First-principles data

r2SCAN predicts that orthorhombic PbCd4S5 (Imm2, orthorhombic) has a heat of formation of -0.71 eV per atom.
N12 gives monoclinic Pb3Zn3SeTe5 (Cm, monoclinic) (remark: doubtful: it includes the strain energy of another functional's geometry) a heat of formation of -0.27 eV per atom.
r2SCAN predicts that rhombohedral Nb2TiTa2C5 (R3m, rhombohedral) has a heat of formation of -0.80 eV per atom.
TM predicts that L21 NbCo2Al has a heat of formation of -0.47 eV per atom.
RPA@r2SCAN predicts that orthorhombic TaRuCuPt (Pmmm, orthorhombic) has a heat of formation of -0.39 eV per atom.
r2SCAN gives tetragonal Cs2In2Bi2S (I4/mmm, tetragonal) a heat of formation of -0.45 eV per atom.
MS-PBEl gives ZrZn2Sb (I-4m2) a heat of formation of -0.37 eV per atom.
PBEsol+D3 gives rhombohedral ZnInSbTe (R3m, rhombohedral) (remark: doubtful: it includes the strain energy of another functional's geometry) a heat of formation of -0.18 eV per atom.
SevenNet-l3i5 (machine-learned potential) gives rhombohedral LaZrAs2 (R-3m, rhombohedral) a heat of formation of -1.35 eV per atom.
PBEsol predicts that monoclinic Sn3Cd3STe5 (Cm, monoclinic) has a heat of formation of -0.29 eV per atom.
PBEsol gives orthorhombic LaZr2Pb (Cmcm, orthorhombic) a heat of formation of -0.34 eV per atom.
MACE-MPA-0 (machine-learned potential) gives tetragonal InAl4N2P3 (I-4m2, tetragonal) a heat of formation of -0.63 eV per atom.
LDA predicts that Hf3ZrFe4 (I4/mmm) (I4/mmm order with 50% unlike pairs) (remark: doubtful: it includes the strain energy of another functional's geometry) has a heat of formation of -0.36 eV per atom.
r2SCAN-L predicts that Au3In2 (Fddd) has a heat of formation of -0.14 eV per atom.
LAK predicts that trigonal LiLaPt2Al2 (P-3m1, trigonal) (remark: doubtful: it includes the strain energy of another functional's geometry) has a heat of formation of -1.07 eV per atom.
WC gives tetragonal TiCo5Al4 (P4/mmm, tetragonal) (remark: doubtful: it includes the strain energy of another functional's geometry) a heat of formation of -0.56 eV per atom.
LDA gives triclinic ZrICl (P-1, triclinic) (remark: doubtful: it includes the strain energy of another functional's geometry) a heat of formation of -1.68 eV per atom.
PBEsol+SOC predicts that orthorhombic Be8HfTa3 (Fmmm, orthorhombic) has a heat of formation of -0.18 eV per atom.
HSE06 gives hexagonal ZrV2 (P6/mmm, hexagonal) a heat of formation of 0.33 eV per atom.
HSE06+D3(BJ) predicts that HfSn3TeS7 (Pm) (remark: doubtful: it includes the strain energy of another functional's geometry) has a heat of formation of -0.80 eV per atom.
HSE06 predicts that tetragonal RbAgC2 (P42/mmc, tetragonal) has a heat of formation of 0.35 eV per atom.
RPA@r2SCAN predicts that tetragonal Au2CdZn (P4/mmm, tetragonal) (relaxed from Cmmm) has a heat of formation of -0.21 eV per atom.
HSE06 predicts that orthorhombic CaCe3Se4 (Cmmm, orthorhombic) (remark: doubtful: the reference from which the result counts may be unsound) has a heat of formation of -2.41 eV per atom.
r2SCAN predicts that rhombohedral Cu4In3Sn3Sb2 (R3m, rhombohedral) has a heat of formation of 0.04 eV per atom.
MACE-MPA-0 (machine-learned potential) predicts that Hf3Ti3CoSeS (P-6) has a heat of formation of -0.70 eV per atom.
r2SCAN gives monoclinic NaGaAs (C2/m, monoclinic) a heat of formation of -0.49 eV per atom.
SevenNet-l3i5 (machine-learned potential) gives monoclinic AgCo4Ni3 (C2/m, monoclinic) a heat of formation of 0.17 eV per atom.
r2SCAN-L gives hexagonal CdScAu (P-62m, hexagonal) (remark: doubtful: it includes the strain energy of another functional's geometry) a heat of formation of -0.52 eV per atom.
PBEsol predicts that monoclinic Co2Cu (P2/m, monoclinic) has a heat of formation of 0.14 eV per atom.
PBEsol gives tetragonal Ag2ZnSiO4 (I-4, tetragonal) a heat of formation of -1.45 eV per atom.
r2SCAN predicts that tetragonal AgIn6Bi (P4/mmm, tetragonal) has a heat of formation of 0.05 eV per atom.
LDA predicts that monoclinic Co3PtNi2 (P2/m, monoclinic) (remark: doubtful: it includes the strain energy of another functional's geometry) has a heat of formation of 0.05 eV per atom.